DFT results

CaRhIrAs2 (I-4m2)
functional: r2SCAN
4p-projected electron count per As site in the occupied bands: 3.7
occupied As 4p band center relative to the Fermi level: -4.88 eV

SmIrSb (Pnma)
functional: r2SCAN
5p-projected electron count per Sb site in the occupied bands: 3.4
occupied Sb 5p band center relative to the Fermi level: -3.89 eV

Sr2Co(SeO3)2Cl2 (P21/c)
functional: r²SCAN+U
2p-projected electron count per O site in the occupied bands: 5.0
oxygen 2p band centre (filled states only, valence band top at zero): -2.90 eV

AgCrO4 (P2_1/c)
functional: r2SCAN
4d-projected electron count per Ag site in the occupied bands: 9.3
silver 4d band centre (filled states only, valence band top at zero): -2.82 eV
3d-projected electron count per Cr site in the occupied bands: 3.9
chromium 3d band centre (filled states only, valence band top at zero): -4.13 eV
2p-projected electron count per O site in the occupied bands: 4.7
oxygen 2p band centre (filled states only, valence band top at zero): -2.91 eV